{"formula": "AgSiF5", "sg": "C2/c", "xc": "r2SCAN", "⟨q_Bader⟩(Ag) [e]": 0.86, "⟨q_Bader⟩(Si) [e]": 3.42, "⟨q_Bader⟩(F) [e]": -0.85}
{"formula": "Bi3InRb6", "sg": "P21/m", "xc": "r2SCAN+rVV10", "⟨q_Bader⟩(Rb) [e]": 0.70, "⟨q_Bader⟩(In) [e]": 0.11, "⟨q_Bader⟩(Bi) [e]": -1.44}
{"formula": "HgFe2Cl8", "sg": "C2/m", "xc": "r2SCAN+U+rVV10", "⟨q_Bader⟩(Hg) [e]": 0.97, "⟨q_Bader⟩(Fe) [e]": 1.60, "⟨q_Bader⟩(Cl) [e]": -0.52}
{"formula": "PdC6N2H18Cl2", "sg": "C2/m", "xc": "r2SCAN+rVV10", "⟨q_Bader⟩(N) [e]": -1.06, "⟨q_Bader⟩(H) [e]": 0.11, "⟨q_Bader⟩(Pd) [e]": 0.71, "⟨q_Bader⟩(C) [e]": 0.11, "⟨q_Bader⟩(Cl) [e]": -0.59}
{"formula": "InScAc2O6", "sg": "P21/c", "xc": "r2SCAN", "⟨q_Bader⟩(Sc) [e]": 2.07, "⟨q_Bader⟩(In) [e]": 1.92, "⟨q_Bader⟩(Ac) [e]": 2.27, "⟨q_Bader⟩(O) [e]": -1.42}
{"formula": "PdRu3Y2", "sg": "R-3m", "xc": "r2SCAN", "⟨q_Bader⟩(Y) [e]": 1.63, "⟨q_Bader⟩(Ru) [e]": -0.77, "⟨q_Bader⟩(Pd) [e]": -0.96}
{"formula": "AgMg8", "sg": "I4/mmm", "xc": "r2SCAN", "⟨q_Bader⟩(Mg) [e]": 0.45, "⟨q_Bader⟩(Ag) [e]": -3.58}
{"formula": "Dy3NiGaSe7", "sg": "P63", "xc": "r2SCAN", "⟨q_Bader⟩(Dy) [e]": 1.91, "⟨q_Bader⟩(Ni) [e]": 0.68, "⟨q_Bader⟩(Ga) [e]": 1.09, "⟨q_Bader⟩(Se) [e]": -1.07}